At the LDA level, Bi2 Se1 Te1 (P3m1, no. 156) (remark: doubtful: it includes the strain energy of another functional's geometry) shows an energy of formation of -0.2 eV per atom. At the vdW-DF-cx level, Re1 S8 W3 (P-6m2, no. 187) shows an energy of formation of -0.9 eV per atom. In the lab, Mg3P2 (cubic, Ia-3) shows a formation enthalpy of -466 kJ/mol. According to SevenNet-l3i5 (machine-learned potential), magnesium phosphide (P-3m1, no. 164) has an energy of formation of -0.6 eV per atom. According to PBEsol, Cr3 O6 Ti1 (R3, no. 146) has an energy of formation of -2.2 eV per atom.